Simulation summary

Within ωB97X-D3(BJ), the reactant complex of the gas-phase protolysis TaCl5 + CH3OH → Ta(CH3O)Cl4 + HCl (singlet) is found to have a Ta-Cl distance (bond that the reaction breaks) of 2.35 Å, a Ta-Cl Mayer bond order (bond that the reaction breaks) of 1.04, a H-O distance (bond that the reaction breaks) of 0.97 Å, a H-O Mayer bond order (bond that the reaction breaks) of 0.92, a Ta-O distance (bond that the reaction forms) of 2.27 Å and a Ta-O Mayer bond order (bond that the reaction forms) of 0.37. Within LDA, HfO2, polar orthorhombic phase (Pca21) ((101) film at -2% in-plane biaxial strain, single-domain switching, polar and nonpolar (spacer) layers trading places) (remark: not checked against measurements) is found to have a switching barrier of 65.4 meV per formula unit and a spontaneous polarization (half the charge switched along c) of 60.9 μC/cm². The reaction Si-C + NH3 → Si-NH2 + H-C of one molecule with one Si-C bond in Si32C16O48H32 supercell representing OSG (SiCOH) with one CH2 bridge per three oxygen bridges (attack on Si bonded to 2 O and 2 C, cleaving one 1.86 Å bond to C that carries 2 H and 2 Si, at 105°, 106° and 126° to that bond, site chosen for low TS energy) was studied in rev-vdW-DF2 on r2SCAN+rVV10 geometries (remark: barely checked against measurements; the glass is a bond-switching model; probably about 0.2 eV too low, to judge by coupled cluster on molecules), where its transition-state energy (relative to the free gas and the empty glass) equals 1.65 eV and its activation barrier (from the molecule's lowest state beside the bond) equals 2.02 eV. An O atom (bonded to 3 Ga and 1 Zn; 3.21 Å from the defect) at an O vacancy (charge 0; the missing O was bonded to 2 Ga and 2 Zn; nearest metals Ga at 1.4 Å, Ga at 1.6 Å, Zn at 2.1 Å, Zn at 2.6 Å and Ga at 3.4 Å) in amorphous Ga-Zn mixed oxide with a molar Ga-to-Zn ratio of 2:1 was studied in r2SCAN (remark: such values missed their lab check; a learned potential made the glass), where its quadrupole coupling C_Q of ¹⁷O equals -3.41 MHz and its field-gradient asymmetry η equals 0.76. single Mn atom on freestanding 1H-WSe2 monolayer with one Se vacancy in the top Se layer was studied in r2SCAN+rVV10 (remark: this method missed its lab check), where its binding energy (at its deepest site, against the free atom, positive if bound) equals 3.31 eV, its energy relative to the free atom (at the transition state for passing through) equals 0.32 eV, its energy relative to bulk Mn (at its deepest site) equals 0.14 eV, its energy relative to bulk Mn (at the transition state for passing through) equals 3.78 eV, its energy relative to an adatom on the pristine sheet (at its deepest site) equals -2.80 eV and its energy relative to an adatom on the pristine sheet (at the transition state for passing through) equals 0.83 eV. Within harmonic transition-state theory on r2SCAN+rVV10//rev-vdW-DF2, the reaction of adsorbed Al(CH3CH(CH2)CH3)2 with adsorbed RhCl(CO)2 to give adsorbed Al(CH3CH(CH2)CH3)2Cl and Rh(CO)2 on the Al/Rh-terminated (110) surface of RhAl (remark: the same calculation in rev-vdW-DF2 missed its lab check on barriers) is found to have a log10 of the forward rate constant in s⁻¹ (200 °C, per site at unit coverages) of 7.7, a log10 of the forward rate constant in s⁻¹ (300 °C, per site at unit coverages) of 8.5 and a log10 of the forward rate constant in s⁻¹ (400 °C, per site at unit coverages) of 9.1. Within optB88-vdW//rev-vdW-DF2, CH3 on the (111) surface of iridium precovered with 5.8 iodine atoms per nm² (cell cross-section 1.03 nm^2) (remark: the same calculation in rev-vdW-DF2 missed its lab check on clean surfaces) is found to have an adsorption energy (negative if bound) of -2.13 eV and a change in adsorption energy from the clean surface (positive if weaker) of 0.07 eV. Al(N(CH3)2)2(Me-amd) adsorbed on Al/Sc-terminated Al3Sc(111) (Me-amd: N,N'-dimethylacetamidinate) was studied in rev-vdW-DF2, where its shortest bond from adsorbate Al to surface Al equals 3.06 Å, its shortest bond from adsorbate Al to surface Sc equals 3.23 Å, its shortest bond from adsorbate N to surface Al equals 2.09 Å, its shortest bond from adsorbate N to surface Sc equals 2.35 Å, its longest Al-N bond length within the adsorbate equals 2.02 Å and its longest C-N bond length within the adsorbate equals 1.48 Å.